formula	case	functional	remark	quadrupole coupling C_Q of ⁶⁷Zn [MHz]
amorphous InGaZnO4 generated with a cooling rate of 3 K/ps	Zn atom (bonded to 4 O; 2.99 Å from the defect) at interstitial H (charge -1; as H on metal; nearest metals Zn at 1.5 Å, Ga at 2.5 Å, Ga at 2.7 Å, In at 2.9 Å and Ga at 3.0 Å)	LAK on r²SCAN geometries	such values missed their lab check; a learned potential made the glass; usually not the lowest form at this charge; includes a lasting rearrangement of the glass	18.9